DFT results

MACE-MPA-0 (machine-learned potential) run on CaSrTi2O6 (space group Pmm2) finished: volume = 12.2 Å³ per atom
LDA run on anti-Ruddlesden-Popper Ca4P2O (remark: without LO-TO splitting) finished: top optical phonon = 486 cm⁻¹
PBE run on Na12Au2CuAgO8 (space group Amm2, No. 38), biaxially strained by -3% in the (001) plane, cell otherwise fixed finished: energy relative to the unstrained cell = 10.84 meV/atom, mean in-plane stress, positive in tension = -3.422 GPa
MS2 run on defect chalcopyrite mercury gallium selenide, uniaxial ε_[001] = +1.5%, ε_⊥ = 0 finished: mean electron mass = 0.13 electron masses
PBE run on ZrSi5N8 (space group Pm, No. 6) finished: mean distance from the Zr site to its 4 nearest neighbours = 1.999 Å
PBE run on SnSi3 (space group P3m1), on the lattice of GeSi3 finished: density of states within about 0.2 eV of the Fermi level = 0.110 states/eV per atom
PBEsol run on niobium diboride (space group P6/mmm, No. 191), in the VB2 lattice finished: density of states within about 0.2 eV of the Fermi level = 0.228 states/eV per atom, mean Fermi velocity = 10.70 10⁵ m/s, shear modulus (Hill average) = 360.2 GPa, Young's modulus (Hill average) = 891.8 GPa, elastic constant C11 = 1002 GPa, elastic constant C12 = 281.9 GPa [expt.: unstrained NbB2 (ε, AlB2 type, P6/mmm): Young's modulus 637 GPa]
PBEsol run on LaYAl2O6 (space group P4/mmm, No. 123), 10 GPa finished: lattice constant a = 3.672 Å, lattice constant c = 7.339 Å, density = 6.338 g/cm³, mean distance to the nearest neighbour = 1.978 Å, shortest distance from La to its first shell of neighbours = 2.597 Å, longest distance from La to its first shell of neighbours = 2.633 Å